Computed values

* GeBi4Te7 (P-3m1), -1% isotropic strain within the (0001) plane: r²SCAN+rVV10 average volume per atom 33.2 Å^3/atom
* Ni7Ag (Fm-3m): r²SCAN (remark: without LO-TO splitting) ω_max(Γ) 315 cm^-1
* AlBNP (Pmc21), +3% biaxial strain in the (001) plane, other dimensions held: r²SCAN average nearest-neighbour interatomic distance 1.806 Å, min. P–1NN distance 2.078 Å, maximum distance from P to its first-shell neighbors 2.078 Å
* NaLiNb2O4 (P-6m2), 2 + 2 superlattice: r²SCAN κ_l,avg (300 K) 18.38 W m-1 K-1, lattice thermal conductivity perpendicular to the c axis at 300 K 25.24 W m-1 K-1, κ_L,c(300 K) 4.645 W m-1 K-1, lattice thermal conductivity (κ_xx + κ_yy + κ_zz)/3 at 300 K with one isotope per element 18.54 W m-1 K-1
* BaCa4Cd (P4/mmm), +3% isotropic strain within the (001) plane: GGA-PBEsol (remark: without LO-TO splitting) ω_max(Γ) 176 cm^-1
* ScSF (P4/nmm): r²SCAN calculated bandgap energy 1.10 eV
* La4Au3Li (P4/mmm): GGA-PBEsol average volume per atom 26.4 Å^3/atom
* ordered MgSe0.5Te0.5 (P3m1), external pressure of 6 GPa: PET-OMAD-S (machine-learned potential) (remark: without LO-TO splitting) ω_max(Γ) 334 cm^-1
* W6RhNi (Pm-3): MS-B86bl average DOS within approximately ±0.2 eV of the Fermi level 1.101 states/eV per atom
* CuSc2CrO6 (C2/m): GGA-PBEsol (remark: doubtful) average volume per atom 10.6 Å^3/atom
* Mg3GeN (Pm-3m): GGA-PBEsol (remark: without LO-TO splitting) ω_max(Γ) 519 cm^-1
* GeSi5C5Sn (P3m1), external pressure of 10 GPa: GFN1-xTB (tight binding) average DOS within approximately ±0.4 eV of the Fermi level 0.086 states/eV per atom